First-principles data

Q: What does transition-state theory on optB88-vdW//r2SCAN+rVV10 (no better than guessing on published processes) give for the initial uptake of RuO4 after the inhibitor isopropanol (100 Pa; a full layer wherever it stays) on clean TiN(100) versus amorphous SiO2 with a surface OH density of 4.1 per nm² (precursor pressure at the surface 10 Pa) (remark: r2SCAN+rVV10 missed its lab check on sticking probabilities; first steps on ideal surfaces, not a film's selectivity; one patch of a glass that a learned potential made; the limits are for a further step that takes 1 s or no time; the slab has a lower form; this approach missed its lab check on selectivity; uptake on SiO2 is rough; uptake on TiN(100) is rough)?
A: The lower end of the estimated range of log10 of the TiN(100) versus SiO2 uptake-rate ratio at 150 °C is 10.1, the lower end of the estimated range of log10 of the TiN(100) versus SiO2 uptake-rate ratio at 250 °C is 9.0, the lower end of the estimated range of log10 of the TiN(100) versus SiO2 uptake-rate ratio at 350 °C is 8.2, the log10(r_TiN(100)/r_SiO2) upper bound (150 °C) is 22.2, the log10(r_TiN(100)/r_SiO2) upper bound (250 °C) is 21.1 and the log10(r_TiN(100)/r_SiO2) upper bound (350 °C) is 20.3.